Simulation summary

| Crystal | Theory | Remark | Result |
|---|---|---|---|
| SrGa$_{4}$O$_{7}$ (001) (C2/c)/CdTe (110) (F$\bar{4}$3m) heterojunction | r²SCAN+rVV10 with HSE06 band edges | - | valence band step from CdTe to SrGa$_{4}$O$_{7}$ -2.02 eV; conduction band step from CdTe to SrGa$_{4}$O$_{7}$ 1.06 eV |
| ZnGa$_{2}$O$_{4}$ (100) (Fd$\bar{3}$m)/SrS (100) (Fm$\bar{3}$m) heterojunction | r²SCAN+rVV10 with HSE06 band edges | - | valence band step from SrS to ZnGa$_{2}$O$_{4}$ -2.12 eV; conduction band step from SrS to ZnGa$_{2}$O$_{4}$ -1.12 eV |
| Lu$_{2}$O$_{3}$ (100) (Ia$\bar{3}$)/Ga$_{2}$O$_{3}$ (01$\bar{1}$2) (R$\bar{3}$c) heterojunction | r²SCAN+rVV10 with HSE06 band edges | - | valence band step from Ga$_{2}$O$_{3}$ to Lu$_{2}$O$_{3}$ 1.35 eV; conduction band step from Ga$_{2}$O$_{3}$ to Lu$_{2}$O$_{3}$ 2.44 eV |
| V$_{2}$MoO$_{8}$ (010) (Cmm2)/InSe (0001) (P6$_{3}$/mmc) heterojunction | r²SCAN+rVV10 with HSE06 band edges | - | valence band step from InSe to V$_{2}$MoO$_{8}$ -1.85 eV; conduction band step from InSe to V$_{2}$MoO$_{8}$ -1.02 eV |
| Fm-3m CaS(100) on P-421m BaTe3(100), fit 2 | r²SCAN+rVV10 with HSE06 band edges | - | valence band step from BaTe$_{3}$ to CaS 0.0223 eV; conduction band step from BaTe$_{3}$ to CaS 2.04 eV |
| BiVO$_{4}$ (010) (C2/c)/AlInN$_{2}$ (010) (Pmc2$_{1}$) [wurtzite (10-10)] heterojunction | r²SCAN+rVV10 with HSE06 band edges | - | valence band step from AlInN$_{2}$ to BiVO$_{4}$ -0.155 eV; conduction band step from AlInN$_{2}$ to BiVO$_{4}$ 0.469 eV |
| CaSe (100) (Fm$\bar{3}$m)/GaTe (20$\bar{1}$) (C2/m) heterojunction | r²SCAN+rVV10 with HSE06 band edges | - | valence band step from GaTe to CaSe -0.138 eV; conduction band step from GaTe to CaSe 1.06 eV |
| Sb$_{2}$Se$_{3}$ (100) (Pnma)/Ga$_{2}$AsP (100) (P$\bar{4}$m2) [zincblende (110)] heterojunction | r²SCAN+rVV10 with HSE06 band edges | - | valence band step from Ga$_{2}$AsP to Sb$_{2}$Se$_{3}$ -0.714 eV; conduction band step from Ga$_{2}$AsP to Sb$_{2}$Se$_{3}$ -1.13 eV |
| I-4 ZnGa2Se4(100) on Pbcn Rh2O3(100) | r²SCAN+rVV10 with HSE06 band edges | - | valence band step from Rh$_{2}$O$_{3}$ to ZnGa$_{2}$Se$_{4}$ 0.619 eV; conduction band step from Rh$_{2}$O$_{3}$ to ZnGa$_{2}$Se$_{4}$ 0.484 eV |
| LaP (100) (Fm$\bar{3}$m)/BaSnO$_{3}$ (100) (Pm$\bar{3}$m) heterojunction, coincidence cell 3 | r²SCAN+rVV10 with HSE06 band edges | - | valence band step from BaSnO$_{3}$ to LaP 2.87 eV; conduction band step from BaSnO$_{3}$ to LaP 0.362 eV |
| Y$_{3}$Al$_{5}$O$_{12}$ (110) (Ia$\bar{3}$d)/TiNiSn (110) (F$\bar{4}$3m) heterojunction | r²SCAN+rVV10 with HSE06 band edges | - | valence band step from TiNiSn to Y$_{3}$Al$_{5}$O$_{12}$ -4.30 eV; conduction band step from TiNiSn to Y$_{3}$Al$_{5}$O$_{12}$ 1.36 eV |
| R-3m RbErS2(0001) on P4/nmm PbClF(001) | r²SCAN+rVV10 with HSE06 band edges | 4f levels left out | valence band step from PbClF to RbErS$_{2}$ 4.17 eV; conduction band step from PbClF to RbErS$_{2}$ 3.04 eV |